Computed values

Li<sub>3</sub>IrO<sub>4</sub> in P-1, Na<sub>Li</sub> defect (site 1 of 2), 1/18 substitution by PBEsol → theoretical largest E<sub>g</sub> near the Fermi energy 0.225 eV, theoretical E<sub>LUMO</sub> − E<sub>HOMO</sub> 0.225 eV